Calculated properties

Within r2SCAN meta-GGA, Mo₂AsP₃ (Cm) is found to have a ΔEf of -0.5 eV/atom.

Within r2SCAN+D4, skippenite (Bi₂TeSe₂) (R-3m) is found to have a magnetic moment of 0.0 μB per atom.

Within r2SCAN+rVV10 with HSE06 band edges, the Pm-3m LuMg (110)/P6₃/mmc SrIn₂P₂ (0001) interface, lattice match 2 (remark: this method failed a lab check: a barrier's change between two metals on one substrate) is found to have an n-type Schottky barrier of 0.765 eV and a p-type Schottky barrier of 0.238 eV.

Within r2SCAN+rVV10, Cmcm TaB (010) deposited on R-3m TlSbTe₂ (10-14) (remark: this method failed a lab check: work of separation) is found to have a W_sep of 2.80 J m⁻².

Within r2SCAN+rVV10, P6₃/mmc Zr (10-11) deposited on Fm-3m PbSe (100), lattice match 3 is found to have a minimum distance across the interface d_min of 2.70 angstrom and an interface dipole (ID) of -0.292 eV.

Within r2SCAN+rVV10, the K (110)/YOF (0001) interface (remark: this method failed a lab check: a work of adhesion's change between two substrates) is found to have a W_sep of 0.200 J m⁻², an adhesion work (no more than twice the surface energy of the metal) of 0.196 J m⁻² and a Young contact angle θY of 61.1 °.

Ga₆Cu₃Ca₂ (P-62m) was studied in r2SCAN+rVV10, where its interfacial adhesion work W_adh with α-alumina (0001) (DFT, r²SCAN+rVV10) equals 1.73 J m⁻², its interfacial energy with sapphire(0001) (r2SCAN+rVV10) equals 1.64 J m⁻² and its wetting ratio on sapphire(0001) (r2SCAN+rVV10) equals 0.69.

Within r2SCAN+rVV10, Fm-3m YH₂ (111) deposited on Fm-3m Al (100), lattice match 4 is found to have a W_sep of 1.47 J m⁻², a minimum distance across the interface d_min of 2.19 angstrom and a CPD of -1.42 eV.